First-principles data

[GLLB-SC] triclinic C16H11IO (No. 1), external pressure of 1 GPa: computed minimum direct energy gap = 2.994 eV